Formula & System & Method & Remark & Result \\
\hline
V_Ga near the SiO2/(1-100)-oriented GaN interface & in GaN, 6.3 Å from interface 1, bonded to 4 N atoms & r2SCAN & one site in one model; one charge is only metastable; the defect moves or rebonds away from this site; the same calculation in HSE06 missed its lab check & thermodynamic charge-state transition energy (+4/+3) from the valence band top of GaN -0.53 eV \\
nitrogen vacancy with an added fluorine atom near the interface of Si3N4 deposited on the polar faces of GaN & 5.1 Å into amorphous Si3N4 from interface 1 (Ga face, (0001), of GaN) & TASK & one site in one model; one charge is only metastable; the same calculation in HSE06 missed its lab check & thermodynamic charge-state transition energy (+2/+1) from the valence band top of GaN 3.50 eV \\
Mg_Ga centre near the interface of Al2O3-capped GaN(0001) & Ga-face GaN(0001)/Al2O3, interface no. 1, 0.6 Å on the GaN side & TASK & one site in one model; one charge is only metastable; involves a charge at which the stack's own anions bond to each other; the same calculation in HSE06 missed its lab check & thermodynamic charge-state transition energy (+1/0) from the valence band top of GaN -1.28 eV \\
V_O defect in the interface region of Al2SiO5 on GaN(0001) & 3.7 Å deep in amorphous Al2SiO5, from the N-face GaN(000-1) interface (no. 2), at a site with bonds to 1 Al and 1 Si & HISS & one site in one model; a metastable level in HSE06; includes a wider rearrangement of the stack; not converged with the cell's size; a lower structure may be missing; the same calculation in HSE06 missed its lab check & thermodynamic charge-state transition energy (+2/+1) from the valence band top of GaN 3.95 eV \\
(V_O + 2H) defect near the interface of HfO2 with the GaN(0001) substrate & 0.8 Å into amorphous HfO2 from interface 1 (Ga face, (0001), of GaN) & TASK & one site in one model; a metastable level in HSE06; the passivant doesn't stay bonded at the defect; includes a wider rearrangement of the stack; the same calculation in HSE06 missed its lab check & thermodynamic charge-state transition energy (+4/+3) from the valence band top of GaN 1.12 eV; thermodynamic charge-state transition energy (+3/+2) from the valence band top of GaN 0.20 eV \\
interstitial H in the near-interface region of a pseudomorphic Al0.5Ga0.5N/GaN(0001) heterostructure & 2.4 Å into the Al0.5Ga0.5N from interface 1, the Ga face, (0001), of GaN against Al0.5Ga0.5N, bonded to 1 N at charge +1, bonded to 1 Al + 2 Ga at charge -1 & HSE06 & one site in one model; this method missed its lab check & thermodynamic charge-state transition energy (+1/-1) from the valence band top of GaN 2.71 eV; distance below the GaN CBM of the Fermi level at which charge states +1 and -1 have equal formation energy 0.50 eV; thermodynamic charge-state transition energy (+1/-1) from the valence band top of Al0.5Ga0.5N 3.01 eV; distance below the Al0.5Ga0.5N CBM of the Fermi level at which charge states +1 and -1 have equal formation energy 1.14 eV \\
a Ga vacancy near the interface of pseudomorphic Al0.25Ga0.75N on GaN(0001) & 4.2 Å into the Al0.25Ga0.75N from interface 1, the Ga face, (0001), of GaN against Al0.25Ga0.75N & HSE06 & one site in one model; this method missed its lab check & thermodynamic charge-state transition energy (0/-1) from the valence band top of GaN 1.40 eV; thermodynamic charge-state transition energy (-1/-2) from the valence band top of GaN 1.76 eV; thermodynamic charge-state transition energy (-2/-3) from the valence band top of GaN 2.18 eV \\